{"formula": "La2YBiSb", "sg": "Pmc21", "xc": "r2SCAN meta-GGA", "density [g/cc]": 7.094, "avg. NN distance r_NN [Å]": 3.232, "unit-cell parameter a [Å]": 4.474, "b-axis length [Å]": 8.545, "unit-cell parameter c [Å]": 8.542, "avg. NN distance at the Bi site (9 neighbors) [Å]": 3.400}
{"formula": "TiW", "sg": "P4/mmm, No. 123", "xc": "AM05", "remark": "doubtful: it includes the strain energy of another functional's geometry", "energy relative to the Fd-3m ordering [meV atom⁻¹]": 122.4}
{"formula": "Co2FePtNi2", "sg": "P4mm, No. 99", "xc": "DFT (PBEsol)", "remark": "doubtful", "n(589 nm)": 2.782, "imaginary part of the refractive index at 589 nm": 4.589}
{"formula": "ScNbRuIn", "sg": "P4mm, No. 99", "xc": "r2SCAN meta-GGA", "density [g/cc]": 7.857, "avg. NN distance r_NN [Å]": 2.805, "unit-cell parameter a [Å]": 3.085, "unit-cell parameter c [Å]": 7.858, "avg. NN distance at the Nb site (13 neighbors) [Å]": 2.976}
{"formula": "Ba3La4O9", "sg": "R3, No. 146", "xc": "LC-ωPBE", "calculated energy gap [eV]": 9.6}
{"formula": "Ba4PbBr10", "sg": "I4/m", "xc": "AM05", "remark": "doubtful", "hole conductivity effective mass (directional harmonic mean) [m_e]": 0.948}
{"formula": "GaCoF6", "sg": "R-3", "case": "+1.5% uniaxial strain along [0001], other dimensions held", "xc": "HSE06 hybrid DFT", "largest single-site spin moment (m_max) [μB]": 3.344}
{"formula": "Sr2CaMgCu4Sb4", "sg": "C2/m, No. 12", "case": "+0.5% biaxial strain in the (001) plane", "xc": "DFT (PBEsol)", "density of states within about 0.4 eV of the Fermi energy [states/eV per atom]": 0.117, "energy relative to the unstrained structure [meV atom⁻¹]": 0.331, "average in-plane stress (tensile positive) [GPa]": 0.497}